Calculated properties

1. NOBF$_{4}$ (Pnma), element: N, hole: whole: r2SCAN, with a whole hole N K-edge E$_{0}$ (first inflection, FCH) 401.6 eV, position of the lowest-energy peak in the nitrogen K-edge X-ray absorption spectrum calculated with a full 1s core hole 402.0 eV, absorption cross-section at the first N K-edge peak with a full core hole 17.228 Mb, photon energy of the most intense N 1s NEXAFS resonance with a full core hole 402.0 eV